{"compound": "NiHf2O5", "space_group": "Cmcm", "method": "PBE+U", "formation energy [eV per atom]": -3.27}
{"compound": "Na2ZnS2", "space_group": "Ibam", "method": "DFT-LDA", "formation energy [eV per atom]": -1.11}
{"compound": "GeS", "system": "sheet, -1.2% biaxial strain in its plane", "method": "r²SCAN", "remark": "doubtful", "mean electron effective mass [electron masses]": 0.57}
{"compound": "Tl-2201 (Tl2Ba2CuO6)", "space_group": "#139", "system": "+2.25% biaxial strain in the (100) plane", "method": "DFT-LDA", "density of states within about 0.4 eV of the Fermi level [states/eV per atom]": 0.137, "largest spin moment on one atom [μB]": 0.000}
{"compound": "orthorhombic Ti4Si3Ge", "space_group": "#65", "method": "DFT-LDA", "density of states within about 0.4 eV of the Fermi level [states/eV per atom]": 0.650}
{"compound": "19H-SiC", "space_group": "#156", "system": "+3% biaxial strain in the (0001) plane, other dimensions held", "method": "GGA-PBE", "energy relative to the unstrained cell [meV/atom]": 31.81, "mean in-plane stress, positive in tension [GPa]": 15.42}
{"compound": "orthorhombic Sn2SSe", "space_group": "#31", "method": "GGA-PBEsol", "volume [Å³ per atom]": 24.6}
{"compound": "rhombohedral PbZnTe2", "space_group": "#166", "method": "GGA-PBEsol", "lowest optical phonon at the zone centre (negative if imaginary) [cm⁻¹]": 21.86}
{"compound": "Hf3Mo2CrN6", "space_group": "P3m1", "method": "r²SCAN", "remark": "not the ground state", "net magnetic moment [μB per atom]": 0.20}
{"compound": "tetragonal BaSnZr2O6", "space_group": "#123", "system": "at 8 GPa", "method": "GGA-PBEsol", "change in volume [%]": -4.278}
{"compound": "trigonal CdZnSSe", "space_group": "#156", "system": "+3% biaxial strain in the (11-20) plane", "method": "GLLB-SC", "mean electron effective mass [electron masses]": 0.13}
{"compound": "trigonal GeBi3SbSe7", "space_group": "#156", "method": "r²SCAN", "mean electron effective mass [electron masses]": 0.18}
{"compound": "orthorhombic W2TiVO8", "space_group": "#71", "system": "-2.4% biaxial strain in the (001) plane", "method": "GGA-PBE", "remark": "not the ground state", "net magnetic moment [μB per atom]": 0.18}
{"compound": "tetragonal Mg3Zn2O5", "space_group": "#139", "system": "at 20 GPa", "method": "GGA-PBE", "computed smallest direct gap [eV]": 3.668}
{"compound": "LiBaF3", "space_group": "Pm-3m", "method": "optB88-vdW", "volume [Å³ per atom]": 12.9}
{"compound": "trigonal RuCoNi", "space_group": "#156", "system": "+1% biaxial strain in the (0001) plane", "method": "WC", "net magnetic moment [μB per atom]": 0.56}
{"compound": "trigonal Al2InGaO6", "space_group": "#164", "system": "+2.25% uniaxial strain along [0001]", "method": "DFT-LDA", "volume [Å³ per atom]": 10.1}
{"compound": "trigonal Ru2IrCo", "space_group": "#156", "method": "r²SCAN", "density of states within about 0.4 eV of the Fermi level [states/eV per atom]": 0.906, "spin polarisation near the Fermi level [%]": -13.52, "largest spin moment on one atom [μB]": 2.100}
{"compound": "rhombohedral NaY2FeO6", "space_group": "#148", "system": "+3% uniaxial strain along [0001], other dimensions held", "method": "GGA-PBEsol", "net magnetic moment [μB per atom]": 0.30}
{"compound": "TlGaSSe", "system": "sheet", "method": "r²SCAN", "mean in-plane Young's modulus of the sheet [N/m]": 56.49}
{"compound": "trigonal GaAl2Sb3", "space_group": "#156", "method": "GW (G₀W₀@PBE)", "computed smallest direct gap [eV]": 0.904}
{"compound": "tetragonal GaPSe4", "space_group": "#82", "system": "-1.2% biaxial strain in the (001) plane", "method": "RPBE", "energy relative to the unstrained cell [meV/atom]": 0.560, "mean in-plane stress, positive in tension [GPa]": -0.192}
{"compound": "orthorhombic Hf3N2O3", "space_group": "#63", "system": "+2.25% uniaxial strain along [001]", "method": "GGA-PBE", "computed band gap [eV]": 3.24}
{"compound": "trigonal Ag2InScO4", "space_group": "#164", "method": "GW (G₀W₀@PBE)", "computed band gap [eV]": 1.95}
{"compound": "WC-type NbN", "space_group": "P-6m2", "system": "+3.6% shear strain between [1-100] and [11-20]", "method": "r²SCAN", "lowest optical phonon at the zone centre (negative if imaginary) [cm⁻¹]": 515.3}
{"compound": "orthorhombic VS", "space_group": "#62", "method": "revPBE", "remark": "doubtful: it includes the strain energy of another functional's geometry", "formation energy [eV per atom]": -0.80, "expt.": "VS (B8, P63/mmc): formation enthalpy = -188 kJ/mol (298 K)"}
{"compound": "tetragonal Hf2Zr3N5", "space_group": "#139", "system": "on the lattice of Hf2Ti3N5", "method": "GGA-PBEsol", "mean distance to the nearest neighbour [Å]": 2.157, "mean distance from the Zr site to its 6 nearest neighbours [Å]": 2.177}
{"compound": "tetragonal Ge3Sn", "space_group": "#115", "method": "PET-OMAD-S (machine-learned potential)", "volume [Å³ per atom]": 25.6}
{"compound": "In3GaSe3S", "space_group": "P3m1", "system": "+0.8% biaxial strain in the (0001) plane", "method": "PBE+D3(BJ)", "lowest optical phonon at the zone centre (negative if imaginary) [cm⁻¹]": 22.74}
{"compound": "hexagonal LaGaPb", "space_group": "#194", "method": "MACE-MPA-0 (machine-learned potential)", "lowest optical phonon at the zone centre (negative if imaginary) [cm⁻¹]": -67.06}
{"compound": "tetragonal Ag3Br2I", "space_group": "#139", "method": "MACE-MPA-0 (machine-learned potential)", "formation energy [eV per atom]": -0.40}
{"compound": "spinel NiCo2S4", "method": "MS2", "remark": "doubtful: it includes the strain energy of another functional's geometry", "formation energy [eV per atom]": -0.57}